Q: What does PET-OMat-S (machine-learned potential) give for Ga2Ag2SSe3 in P1?
A: The volume is 25 Å³ per atom.